First-principles data

Task: estimate the r²SCAN+rVV10 result for P2₁/m hafnium triselenide (001) deposited on Pnma calcium titanate (010), lattice match 3.
Answer: work of separation 0.433 J/m², shortest interfacial contact distance 2.97 angstrom and interface dipole barrier -0.463 eV

Q: What does r²SCAN+rVV10 give for P6₃/mmc tantalum disulfide (0001) deposited on Pm-3m FeNi₃(111)?
A: The work of separation is 2.09 J/m², the shortest interfacial contact distance is 2.19 angstrom and the contact potential difference (CPD) is 0.928 eV.

Task: estimate the r²SCAN+rVV10 result for Fm-3m cadmium fluoride (111) deposited on C2/c zirconium molybdate (20-1).
Answer: work of separation 1.45 J/m², shortest interfacial contact distance 2.03 angstrom and interface dipole barrier -1.12 eV

Q: What does r²SCAN+rVV10 give for Fm-3m strontium fluoride (111) deposited on C2/m arsenic telluride (001)?
A: The work of separation is 0.264 J/m², the shortest interfacial contact distance is 2.93 angstrom and the interface dipole barrier is -0.158 eV.

Q: What does r²SCAN+rVV10 give for Fm-3m lithium fluoride (100) deposited on R-3m copper aluminum oxide (01-12)?
A: The work of separation is 1.10 J/m², the shortest interfacial contact distance is 1.86 angstrom and the interface dipole barrier is -2.16 eV.

Task: estimate the r²SCAN+rVV10 result for Fm-3m lithium fluoride (100) deposited on F-43m TmNiSb(100).
Answer: work of separation 0.464 J/m², shortest interfacial contact distance 2.05 angstrom and interface dipole barrier -1.35 eV

Q: What does r²SCAN+rVV10 give for Pnnm ruthenium diantimonide (010) deposited on P2₁2₁2 As₂SO₆(001)?
A: The work of separation is 0.225 J/m², the shortest interfacial contact distance is 3.16 angstrom and the interface dipole barrier is -0.0674 eV.

Task: estimate the r²SCAN+rVV10 result for F-43m cadmium telluride (100) deposited on Pnma dicalcium germanide (100).
Answer: work of separation 1.51 J/m², shortest interfacial contact distance 2.68 angstrom and interface dipole barrier 2.88 eV

Q: What does r²SCAN+rVV10 give for R3c BiAlO₃(11-20) deposited on Pnma lanthanum gallate (001)?
A: The work of separation is 3.04 J/m², the shortest interfacial contact distance is 1.86 angstrom and the interface dipole barrier is 0.487 eV.

Q: What does r²SCAN+rVV10 give for R3c bismuth ferrite (11-20) deposited on R-3m barium orthovanadate (01-12)?
A: The work of separation is 1.37 J/m², the shortest interfacial contact distance is 2.26 angstrom and the interface dipole barrier is 1.38 eV.

Q: What does r²SCAN+rVV10 give for Fm-3m magnesium oxide (100) deposited on P6₃/mmc scandium oxysulfide (0001)?
A: The work of separation is 1.02 J/m², the shortest interfacial contact distance is 2.09 angstrom and the interface dipole barrier is -0.794 eV.

Task: estimate the r²SCAN+rVV10 result for Fm-3m calcium fluoride (111) deposited on P6₃/mmc indium monoselenide (0001), lattice match 2.
Answer: work of separation 0.213 J/m², shortest interfacial contact distance 3.00 angstrom and interface dipole barrier -0.0460 eV

Q: What does r²SCAN+rVV10 give for P6₃/mcm pentatitanium trisilicide (10-10) deposited on P6₃mc aluminum nitride (10-10) (remark: this method failed a lab check: work of separation)?
A: The work of separation is 2.80 J/m².

Task: estimate the r²SCAN+rVV10 result for P6₃mc aluminum nitride (10-10) deposited on P-3m1 Rb₂PtC₂(11-20), lattice match 2.
Answer: work of separation 0.839 J/m², shortest interfacial contact distance 2.86 angstrom and interface dipole barrier 1.89 eV

Q: What does r²SCAN+rVV10 give for P-6m2 NbN(10-10) on F-43m CuI(110) (remark: this method failed a lab check: work of separation)?
A: The work of separation is 0.631 J/m².

Q: What does r²SCAN+rVV10 give for P-3m1 Cs2PtC2(10-10) on P212121 As2O5(100)?
A: The work of separation is 1.21 J/m², the shortest interfacial contact distance is 2.71 angstrom and the interface dipole barrier is -5.88 eV.

Task: estimate the r²SCAN+rVV10 result for P-3m1 magnesium chloride (0001) deposited on R-3m Sb₂Te₂Se(0001).
Answer: work of separation 0.179 J/m², shortest interfacial contact distance 3.69 angstrom and interface dipole barrier -0.0386 eV

Task: estimate the r²SCAN+rVV10 result for Cmcm scandium monosilicide (010) deposited on C2/m Ni₃Sn₄(001), lattice match 4.
Answer: work of separation 2.01 J/m², shortest interfacial contact distance 2.38 angstrom and contact potential difference (CPD) -1.72 eV

Q: What does r²SCAN+rVV10 give for P6₃mc zinc sulfide (10-10) [4H polytype] deposited on Pbca zinc monoantimonide (001)?
A: The work of separation is 0.502 J/m², the shortest interfacial contact distance is 2.40 angstrom and the interface dipole barrier is 0.126 eV.

Task: estimate the r²SCAN+rVV10 result for Pm-3m TaIr3(100) on F-43m BeTe(100), fit 2 (remark: this method failed a lab check: work of separation).
Answer: work of separation 3.11 J/m²

Task: estimate the r²SCAN+rVV10 result for P42/mnm RuO2(100) on Fm-3m BaF2(110) (remark: this method failed a lab check: work of separation).
Answer: work of separation 0.598 J/m²

Task: estimate the r²SCAN+rVV10 result for P-3m1 zirconium disulfide (0001) deposited on F-43m aluminum phosphide (110).
Answer: work of separation 0.269 J/m², shortest interfacial contact distance 2.36 angstrom and interface dipole barrier 0.0761 eV

Task: estimate the r²SCAN+rVV10 result for Fm-3m strontium fluoride (111) deposited on P-3m1 hafnium disulfide (0001), lattice match 2.
Answer: work of separation 0.233 J/m², shortest interfacial contact distance 2.89 angstrom and interface dipole barrier -0.0212 eV

Task: estimate the r²SCAN+rVV10 result for Fm-3m calcium sulfide (100) deposited on I4/mmm Sr₂ZnN₂(001).
Answer: work of separation 1.27 J/m², shortest interfacial contact distance 2.66 angstrom and interface dipole barrier 2.66 eV

Task: estimate the r²SCAN+rVV10 result for a chromium(110)/Al-ended titanium aluminum carbide 312 (0001) (312 MAX type) stack.
Answer: work of separation 3.47 J/m² and separation between the metal and substrate slabs 2.15 angstrom

Q: What does r²SCAN+rVV10 give for Fm-3m strontium fluoride (110) deposited on R3m barium titanate (11-20)?
A: The work of separation is 0.885 J/m², the shortest interfacial contact distance is 2.40 angstrom and the interface dipole barrier is -1.40 eV.

Q: What does r²SCAN+rVV10 give for Pm-3m NdCd(100) on Fm-3m BaO(100), fit 2 (remark: this method failed a lab check: work of separation)?
A: The work of separation is 0.900 J/m².

Task: estimate the r²SCAN+rVV10 result for Fm-3m calcium fluoride (110) deposited on P2/c Lu₂WO₆(001).
Answer: work of separation 1.90 J/m², shortest interfacial contact distance 2.14 angstrom and interface dipole barrier -1.43 eV

Q: What does r²SCAN+rVV10 give for P-3m1 tantalum hemicarbide (0001) deposited on Fm-3m titanium carbide (100)?
A: The work of separation is 4.44 J/m², the shortest interfacial contact distance is 2.22 angstrom and the contact potential difference (CPD) is 0.457 eV.

Q: What does r²SCAN+rVV10 give for Fm-3m scandium monosulfide (100) deposited on P4/mmm NbIr(100)?
A: The work of separation is 3.07 J/m², the shortest interfacial contact distance is 2.30 angstrom and the contact potential difference (CPD) is -1.80 eV.

Q: What does r²SCAN+rVV10 give for Fm-3m potassium fluoride (100) deposited on F-43m aluminum phosphide (110)?
A: The work of separation is 0.662 J/m², the shortest interfacial contact distance is 1.75 angstrom and the interface dipole barrier is -3.35 eV.

Task: estimate the r²SCAN+rVV10 result for P4/nmm tungsten trioxide (001) deposited on C2/c bismuth dioxide (100).
Answer: work of separation 0.248 J/m², shortest interfacial contact distance 2.80 angstrom and interface dipole barrier 0.715 eV